Calculated properties

With DD-RSH-CAM, we obtain for the point defect Ni_Sc in cubic Sc₂O₃ (Wyckoff 8a site, 6-fold coordinated by O, mean neighbour distance 2.12 Å) a distance between Ni and its nearest neighbor O in the +2 charge state of 1.98 angstrom, a Ni off-site displacement, q = +2 of 0.00 angstrom, a distance between Ni and its nearest neighbor O in the 0 charge state of 2.03 angstrom, a Ni off-site displacement, q = 0 of 0.00 angstrom, a distance between Ni and its nearest neighbor O in the -1 charge state of 2.15 angstrom and a Ni off-site displacement, q = -1 of 0.00 angstrom.